First-principles data

YbMgSi (Pnma) by HSE06 → density of states within about 0.4 eV of the Fermi energy 0.113 states/eV per atom
LiFePb2O6 (C2/c), (001) surface, 8.5 Å film by PBEsol (remark: not the ground state) → density of states within about 0.2 eV of the Fermi energy 0.244 states/eV per atom, spin polarization P close to the Fermi level 22.34 %, max. atomic spin moment m_s 2.711 μB
InMn2GaO6 (R3) by r²SCAN → unit-cell edge length a 5.124 angstrom, cell parameter along the c axis 14.03 angstrom
intermetallic YNi2Ga, (11-20) film, film thickness ~12 Å, plane indexed on the ordered lattice by PBEsol → unit-cell edge length a 5.043 angstrom, lattice parameter b 7.085 angstrom, average nearest-neighbour interatomic distance 2.464 angstrom, thickness between the outermost atoms 10.25 angstrom
Cd5Zn3Se2Te6 (R3m), neutral Cd vacancy (site 1 of 5), 48-atom cell by r2SCAN+D4 (remark: doubtful) → total spin moment m_s of the cell 0.195 μB, max. atomic spin moment m_s 0.030 μB
MnFe2Si (Fm-3m), Pt substituting for Fe, 1 in 16 by r²SCAN (remark: doubtful) → density of states within about 0.4 eV of the Fermi energy 0.714 states/eV per atom, spin polarization P close to the Fermi level 85.11 %, total spin moment m_s of the cell 26.01 μB, max. atomic spin moment m_s 2.897 μB
Cd2SSe (I-42d), neutral He interstitial, 40-atom cell, from the pure elements by HSE06 → E_form 0.51 eV
Ta2VCr (P4/mmm) by r²SCAN → density of states within about 0.4 eV of the Fermi energy 1.320 states/eV per atom, excess enthalpy over a mechanical mixture of P4/mmm V3Cr and P4/mmm Ta3Cr 1.994 meV per atom
intermetallic RhAg8 (I4/mmm), neutral missing Ag atom (v_Ag) (next to 11 Ag and 1 Rh), periodic cell with 27 atoms by SG4 → density of states within about 0.4 eV of the Fermi energy 0.523 states/eV per atom
intermetallic Y4PtIn3(110) (P4/mmm), 12.5-Å-thick slab by HSE06 → WF 3.50 eV
HfSnS2Se2 (P3m1) by r2SCAN+D3(BJ) → computed width of the largest electronic gap close to E_F 0.830 eV, computed energy of the lowest unoccupied state relative to the highest occupied state 0.830 eV
ScSbSe3 (P21/m), sheet, 1 layer by r2SCAN+D3(BJ) → ionisation energy 5.54 eV
tantalum niobium tungsten silicide (TaNbWSi6) (Fmm2) by r²SCAN → unit-cell edge length a 4.605 angstrom, lattice parameter b 8.031 angstrom, cell parameter along the c axis 13.79 angstrom, density ρ 8.159 g/cm^3, average nearest-neighbour interatomic distance 2.646 angstrom, minimum interatomic distance 2.640 angstrom
barium calcium silicide (BaCaSi) (Pnma), (010) surface, 12.5-Å-thick slab by rMS-RPBEl (remark: doubtful: it includes the strain energy of another functional's geometry) → surface energy 0.62 J/m²
Au2ZnAt4 (I-42m) by r²SCAN → computed E_g (direct) 0.464 eV
vacancy-ordered double perovskite rubidium hexabromopalladate(110), 7.3-Å-thick slab by CHGNet 0.3.0+D3(BJ) (machine-learned potential) → surface energy 0.24 J/m²
intermetallic Mg8Ag2In(010) (Imm2), 21.3-Å-thick slab by WC → density of states within about 0.2 eV of the Fermi energy 0.384 states/eV per atom
tin lead titanium oxide (SnPbTi2O6) (I4mm) by r²SCAN (remark: doubtful) → electron band mass 1.05 m₀
MnC2N2S2 (P-1), neutral antisite N on the C sublattice (N_C), supercell size: 28 atoms, reference: pure elements by r2SCAN+rVV10 → E_form 0.70 eV
Nb3Si5C8 (P3m1), Ta substituting for Nb (site 3 of 3), 16.7% Ta by LDA → density of states within about 0.4 eV of the Fermi energy 0.342 states/eV per atom
intermetallic Ti3WCo2 (P4/mmm) by HSE06 (remark: doubtful: it includes the strain energy of another functional's geometry) → E_f -0.05 eV/atom
YF3 (P-3c1), (0001) surface, 6.9 Å film by HISS+SOC → computed E_g (direct) 10.20 eV
intermetallic Nb4W5 (I4/mmm) by LDA → density of states within about 0.4 eV of the Fermi energy 0.626 states/eV per atom
zinc tungsten fluoride (ZnWF6) (R-3) by r2SCAN+SOC → density of states within about 0.4 eV of the Fermi energy 0.743 states/eV per atom